Computed values

r²SCAN+rVV10 gives 2H-TaSe2 a nearest neighbours (Ta–Se) of 2.60 Å.
r²SCAN predicts that HfNbFeSi2 in C2/m has an elastic constant (C11) of 327 GPa, an elastic constant (C12) of 143 GPa, an elastic constant (C13) of 68.2 GPa, an elastic constant (C22) of 252 GPa, an elastic constant (C23) of 110 GPa and an elastic constant (C33) of 333 GPa.